gaseous RhO3 (name: rhodium trioxide) was studied in r2SCAN-D4//ωB97X-D3(BJ) (remark: the double hybrid and the other functionals disagree), where its adiabatic electron affinity equals 3.57 eV.